DFT results

PBEsol on r²SCAN+rVV10 geometries gives (Ba, Hf) co-substituted perovskite SrTiO3 (6 Ba on Sr sites and 6 Hf on Ti sites per 8 formula units) (single SQS realization, lattice and atoms fully relaxed at zero pressure, Cm, axes apc ≤ bpc ≤ cpc) (remark: not checked against measurements) a mean Born effective charge of Sr along a of 2.63 e, a mean Born effective charge of Sr along b of 2.63 e, a mean Born effective charge of Sr along c of 2.57 e, a mean Born effective charge of Ba along a of 2.74 e, a mean Born effective charge of Ba along b of 2.74 e and a mean Born effective charge of Ba along c of 2.77 e.